Calculated properties

| compound | symmetry | system | theory | cell volume per atom [A^3/atom] |
|---|---|---|---|---|
| orthorhombic AlB2N3 | Imm2 | biaxial ε_∥ = +1%, (010) plane | PBEsol | 7.4 |